| Crystal | Symmetry | System | Method | Remark | Result |
|---|---|---|---|---|---|
| the aqueous equilibrium [BiF(H2O)7]²⁺ + F⁻ ⇌ [BiF2(H2O)5]⁺ + 2 H2O | - | - | PBE0-D3(BJ)/SMD//B3LYP-D4 with no outer waters | the same calculation in ωB97M-V/SMD missed its lab check; the method's mean absolute error on like measurements is 8.8 log units | base-10 logarithm of the binding constant K at 25 °C 19.7 |
| amorphous InGaZnO₄ | - | Ga atom (bonded to 4 O; 3.46 Å from the defect) at an O vacancy (charge 0; the missing O was bonded to 2 In and 1 Zn; nearest metals Zn at 1.7 Å, In at 1.8 Å, In at 2.2 Å, Zn at 2.7 Å and Zn at 3.1 Å) | r2SCAN | such values missed their lab check; a learned potential made the glass | ⁷¹Ga C_Q 13.4 MHz; η (EFG) 0.80 |
| adsorbed Co monomer on fully H-capped Si(111) (one H per topmost Si) | - | - | r2SCAN+rVV10 | this method missed its lab check on barriers; the adatom is metastable, as it's lower once it enters or rearranges the surface; it may sink or react before it hops; it lies within the top layers, so is no ordinary adatom | Ea for hopping along the fast-diffusion direction 0.950 eV |
| monoclinic HfO₂ | #14 | point defect Oᵢ, charge -2 | r2SCAN | such values missed their lab check | initial-state chemical shift of the oxygen 1s binding energy for one atom 2.7 Å from the centre of the defect, referenced to the perfect lattice -0.32 eV; initial-state chemical shift of the oxygen 1s binding energy for one atom 2.9 Å from the centre of the defect, referenced to the perfect lattice -0.34 eV; initial-state chemical shift of the oxygen 1s binding energy for one atom 3.0 Å from the centre of the defect, referenced to the perfect lattice -0.42 eV; initial-state chemical shift of the oxygen 1s binding energy for one atom 3.1 Å from the centre of the defect, referenced to the perfect lattice -0.31 eV; initial-state chemical shift of the oxygen 1s binding energy for one atom 4.1 Å from the centre of the defect, referenced to the perfect lattice -0.54 eV; initial-state chemical shift of the oxygen 1s binding energy for one atom 4.5 Å from the centre of the defect, referenced to the perfect lattice -0.67 eV |
| H₂O₂-mediated cleavage of the Zr–N bond in aqueous solution (O–O bond preserved, oxidised zirconium nitride surface modelled as a Zr(OH)₃-NHZr(OH)₃ cluster) | - | 3 further explicit waters, etchant at 1 mol/L, a path on which the metal first binds the new group | B3LYP-D4/C-PCM | this method missed its lab check; the metal has fewer neighbors than in many solids, so may react far more easily than its film; the metal may hold too few waters; ωB97M-V's barriers on metals are below measured ones; forms with a further bridge, which can be much lower, were left out | ΔG at 25 °C from the lower to the upper of the two points defining the ωB97M-V barrier 38.5 kJ mol⁻¹ |
| the reaction TiCp(NH)Cl* → TiCpCl* + NH* on N/Ti-terminated TiN(100) | - | - | optB88-vdW//rev-vdW-DF2 | this method puts whole depositions too far uphill | ΔE of reaction with adsorbates at infinite separation 1.79 eV |
| cleavage of chlorine from surface-bound SiCl₂F₂, with SiClF₂ and Cl both staying adsorbed, on C54-TiSi₂(111) terminated by silicon | - | - | harmonic transition-state theory on RPBE//rev-vdW-DF2 | the reactant is unbound in this method, so this means little | base-10 logarithm of the forward reaction rate constant in s⁻¹ at 200 °C 3.0; base-10 logarithm of the forward reaction rate constant in s⁻¹ at 300 °C 4.6; base-10 logarithm of the forward reaction rate constant in s⁻¹ at 400 °C 5.8 |
| 4H-SiC | - | point defect Agᵢ | DD-RSH-CAM | a lower state may be missing; less sure for a partly filled d or f shell; this method missed its lab check | (+2/+1) level relative to the valence band maximum 0.53 eV; (+2/+1) level's depth below the conduction band minimum 2.81 eV |
| hexagonal La₂O₃ | #164 | point defect Si_O, on the 2d site with 4 La + 3 O neighbours at a mean 2.60 Å | DD-RSH-CAM | r2SCAN misplaces the host's 4f levels; the host's gap may be too wide | (+4/0) level relative to the valence band maximum 4.49 eV; (+4/0) level's depth below the conduction band minimum 1.80 eV; (0/-2) level relative to the valence band maximum 4.62 eV; (0/-2) level's depth below the conduction band minimum 1.66 eV |
| hydrogenated amorphous silicon carbonitride (SiCN:H) with 21% H (modelled as Si46N32C26H28) | - | reaction Si-H + NH3 → Si-NH2 + H2 of one molecule with one Si-H bond, at one 1.49 Å bond picked for a low product, with the attacked Si bonded to 1 H, 2 N and 1 C, and the leaving H to 1 Si | r2SCAN+rVV10 | this method missed its lab check on reaction energies; the glass is a bond-switching model; this glass's gap and easiest reactions may be those of defects | G(products) − G(reactants) at 25 °C with the by-product in the gas phase and each gas at 1 bar -0.84 eV; G(products) − G(reactants) at 400 °C with the by-product in the gas phase and each gas at 1 bar -0.75 eV; G(products) − G(reactants) at 900 °C with the by-product in the gas phase and each gas at 1 bar -0.69 eV |
| copper substituted for silicon at the (110) twin boundary in MnP-structured NiSi | - | one solute atom per 0.68 nm² | RPBE | not checked against measurements | minimum segregation energy over all sites, relative to a substitutional site in bulk NiSi (negative if bound) -0.60 eV |
| gas-phase reaction Hf(CH3O)3Cp + cyclo[NHSiH2NHSiH2] → Hf(cyclo[NSiH2NHSiH2])(CH3O)2Cp + CH3OH | - | second reactant: a molecular model of a silazane ring of two Si; surface modeled: silicon nitride | ωB97X-D3(BJ) | a structure keeps a stray imaginary mode | 298 K reaction entropy at 1 bar -15.0 J/(mol K); ΔZPE of reaction 1.1 kJ mol⁻¹ |